First-principles data

rSCAN run on Al2In2AsSb3 (C2, No. 5) (remark: doubtful: it includes the strain energy of another functional's geometry) finished: ΔE_mix vs. I-42m In4AsSb3 and I-42m Al4AsSb3 = 0.667 meV per atom